DFT results

β-Si₃N₄ (P6₃/m, #176), substitutional boron impurity at the silicon site next to a substitutional carbon impurity at the silicon site, charge +1, Cs symmetry, local vibrational mode: the highest of 4 found about its light atoms, mainly a stretch of N-C
functional: r2SCAN
remark: further local modes may be missing
fractional contribution of the defect's carbon atom to the kinetic energy of the mode: 0.63
normalized kinetic energy distribution (KED) weight in the mode for a neighboring N atom 1.38 Å away from the defect's C: 0.22
fraction of the mode's kinetic energy on an N atom 1.40 Å from the defect's C (larger fraction of 2 such atoms): 0.03
kinetic energy distribution (KED) fraction for the more weakly contributing of 2 N atoms located 1.40 Å from the defect C: 0.03
vibration angle of the defect's C atom with respect to the c-axis: 89 °